DFT results

Crystal & Space group & System & Method & Distance from Al to its nearest atom (on the site nearest the fault plane) [Å] & Distance from Al to its nearest atom (far from the fault) [Å] & Relaxation volume (far from the fault) [Å³] \\
\hline
Hf & P63/mmc & Al substituting for Hf at the I2 intrinsic stacking fault on (0001) & r²SCAN & 3.108 & 3.08 & -7.2 \\